Simulation summary

[DFT-HSE06] HgSiSe3 [Pnma]: calculated minimum direct band gap = 2.10 eV, calculated fundamental gap including spin–orbit effects = 2.10 eV
[DFT-r2SCAN] calcium metavanadate [R-3]: calculated minimum direct band gap = 2.95 eV